DFT results

FeIrMn2 (Fm-3m), -1% uniaxial strain along [001]
functional: SevenNet-l3i5 (machine-learned potential)
atomic volume: 12.7 Å^3/atom

Li2CoRhO4 (C2/m, no. 12), -1% (100) biaxial strain
functional: GGA-PBE
longest Li bond length in the first coordination shell: 2.257 Å
ε_⊥ (normal to the (100) plane): 0.712 %

PbFCl-type zirconium oxide sulfide, -1% [110] uniaxial strain
functional: r²SCAN
softest optical mode frequency at q = 0 (negative if unstable): 166.0 cm⁻¹

RuNi (R-3m, no. 166)
functional: rVV10
remark: doubtful: it includes the strain energy of another functional's geometry
heat of formation: 0.20 eV atom⁻¹

CsRbI2 (P-3m1)
functional: GGA-PBEsol
heat of formation: -1.65 eV atom⁻¹

Ga3Al2BN6 (Cm, no. 8), under 4 GPa
functional: GGA-PBEsol
average electron effective mass: 0.29 mₑ

NbHf3O8 (P2/m, no. 10), +1% [010] uniaxial strain
functional: GGA-PBE
atomic volume: 12.6 Å^3/atom

VPtSSe3 (P3m1, no. 156), +1.6% (0001) biaxial strain
functional: PBE+D3(BJ)
net magnetic moment μ: 0.20 μ_B/atom